DFT results

rhombohedral Br3 Cl3 K2 Re1 (R3m, No. 160) was studied in PW91, where its largest spin moment on one atom equals 2.509 μB. Within PBE, cubic magnesium chromite (MgCr2O4) (Fd-3m, No. 227) (remark: not the ground state) is found to have a largest spin moment on one atom of 2.453 μB. As measured, it has an ordered moment of 2.63 μB (for Cr, 4.2 K). Within r2SCAN, cubic F6 Mn2 Ni2 O1 (Fd-3m, No. 227) is found to have a largest spin moment on one atom of 4.610 μB. Within revPBE, Co3O4 (Fd-3m) is found to have a largest spin moment on one atom of 2.257 μB. Measurements on Co3O4 (Fd-3m) find an ordered moment of 3.26 μB (spinel, for Co, 4.2 K, Co2+ on tetrahedral A sites). Within WC, orthorhombic Cl4 Fe1 Li1 (Cmmm, No. 65) (remark: not the ground state) is found to have a largest spin moment on one atom of 3.699 μB. Within PBE+U, orthorhombic Co1 F6 Ni1 Rb1 (Imma, No. 74) is found to have a largest spin moment on one atom of 3.260 μB. rhombohedral Ba3 Ir1 Mn2 O9 (R3m, No. 160) was studied in PBEsol, where its largest spin moment on one atom equals 2.238 μB. tetragonal manganese(II) oxide (MnO) (I-4m2, No. 119) was studied in PBEsol, where its largest spin moment on one atom equals 3.996 μB. In the lab, MnO (phase not stated) shows an ordered moment of 4.58 μB (for Mn, type-II antiferromagnetic phase). orthorhombic manganese silicon nitride (MnSiN2) (Pna21, No. 33) (+1% biaxial strain parallel to (010)) was studied in LDA, where its largest spin moment on one atom equals 4.118 μB. Within PBE, Cs2Zn3CrP4 (C222) is found to have a largest spin moment on one atom of 1.880 μB. Within LDA, trigonal Gd1 La1 O3 (P3m1, No. 156) is found to have a largest spin moment on one atom of 6.778 μB. monoclinic B5 Cr3 Mg4 (C2/m, No. 12) was studied in PBE, where its largest spin moment on one atom equals 2.670 μB.